Simulation summary

Cu₃Mg₅ (Cmmm, #65) / r²SCAN+SOC (remark: doubtful: it includes the strain energy of another functional's geometry) / ΔEf: 0.0 eV per atom
AgAlSr₂ (Amm2, #38) / PBEsol / room-temperature resistivity: 33 uOhm cm
MgVO3 (Cmcm) / r²SCAN (remark: without LO-TO splitting) / top zone-centre optical mode: 994 1/cm
Hf₂O₈TiZr (Cmm2, #35) / DD-RSH-CAM / calculated E_gap: 5.6 eV